## Ba2BiCoO5 [Pma2]
r²SCAN+U results
density: 6.91 g/cm³
energy above competing phases: 47 meV/atom

## Ir₂O₃F [Amm2]
DFT-r2SCAN results
density: 11.19 g/cm³
energy above competing phases: 133 meV/atom
cohesive energy: 4.87 eV/atom
states at Fermi level: 0.43 per eV per atom

## Co2NiAl4 [P4/mmm]
DFT-r2SCAN results
density: 5.21 g/cm³
energy above competing phases: 64 meV/atom
cohesive energy: 4.56 eV/atom
states at Fermi level: 0.37 per eV per atom

## Cs4Ag2WSiS8 [C2]
DFT-HSE06 results
density: 3.83 g/cm³
energy above competing phases: 36 meV/atom

## Li₂SrNiCuN₂ [I4̄m2]
DFT-PBEsol results
density: 4.62 g/cm³
energy above competing phases: 14 meV/atom
states at Fermi level: 0.28 per eV per atom

## CaFeIn3O4 [R-3m]
DFT-r2SCAN results
density: 5.37 g/cm³
energy above competing phases: 162 meV/atom

## Li₄Y₃SbF₁₆ [P4̄]
DFT-r2SCAN results
density: 4.15 g/cm³
cohesive energy: 5.17 eV/atom

## Sr₃Cu₂O₄ [Cmcm]
DFT-r2SCAN results
density: 5.60 g/cm³
energy above competing phases: 93 meV/atom
cohesive energy: 4.84 eV/atom
states at Fermi level: 0.13 per eV per atom